Simulation summary

| Crystal | Space group | Case | Functional | Remark | Result |
|---|---|---|---|---|---|
| rhombohedral Mg8Mn3O11 | R-3m, #166 | temperature: 300, mass of: Mn, mass: 24.3 | Boltzmann equation in r2SCAN+U, with Mn's mass set to 24.3 | - | mean relative phonon linewidth at 300 K (BTE, r2SCAN+U, one element's mass changed) 1.08 %; four-phonon scattering fraction for heat-carrying phonons at 300 K (BTE, r2SCAN+U, one element's mass changed) 13.3 %; mean free path above which phonons carry half of the heat at 300 K (Boltzmann transport equation, r²SCAN+U, altered mass for one element) 17.1 nm |
| cubic Ca4O19Ru6 | I23, #197 | no spin | r²SCAN | - | ρ_calc 4.85 g/cm3; E_coh 5.11 eV atom⁻¹; electronic DOS g(EF) 0.384 per eV per atom |
| CdSbO3 | R3 | - | r²SCAN | - | bulk modulus 121 GPa |
| rhombohedral CuS2Sc | R-3m, #166 | - | HSE | - | formation enthalpy -1.44 eV atom⁻¹ |
| Ba2CuCr2F14 | C2/c | - | r2SCAN+U | the magnetic order is undecided | magnetization M 0.16 μB per atom |
| Hf2TiN2 | R-3m | - | r²SCAN | - | ρ_calc 11.08 g/cm3; ΔE vs. competing phases 76 meV per atom; E_coh 6.96 eV atom⁻¹; electronic DOS g(EF) 0.324 per eV per atom |
| Nb3C | Pmmn | (100) surface | r²SCAN | - | work function 4.36 eV |
| 18R-Se2Sn | - | - | r2SCAN+rVV10 | - | bulk modulus 32 GPa |
| rhombohedral Sc2Y | R-3m, #166 | - | r²SCAN | - | mean atomic volume 27.6 Å3/atom |
| rhombohedral Ga3Ni4Sc2 | R-3m, #166 | - | r²SCAN | - | ρ_calc 6.92 g/cm3; ΔE vs. competing phases 67 meV per atom; E_coh 4.44 eV atom⁻¹; electronic DOS g(EF) 0.47 per eV per atom |
| A15 IrNb3 | - | - | r²SCAN | - | modulus of rigidity 111 GPa; tensile modulus 287 GPa |
| orthorhombic NiO5Te2 | Pnma, #62 | - | r2SCAN+U with independent particles and r2SCAN+U's gap, at long wavelengths | - | static birefringence Δn (IPA) 0.138; independent-particle refractive index in the long-wavelength limit 2.21 |